Computed values

Compound & System & Functional & Mean internuclear distance r of the bonds taking part in the stretch [angstrom] & Bond-projected interatomic force constant in Cartesian coordinates [eV/Å²] \\
\hline
α-cristobalite SiO$_2$(101) surface with 4.9 single silanol groups per nm² & band of the O-H stretch of OH bonded to Hf and Si (one mode per cell) at the reacting site before the step Hf-O-H* + Ti(OMe)4 → Hf-O-Ti(OMe)3* + MeOH (earlier: HfCl4 binds at O-H and loses Cl as HCl, then H2O replaces the grafted group's Cl with OH, releasing HCl (three times)), 1.6 nm² cell & r2SCAN+rVV10 & 0.969 & 46.2 \\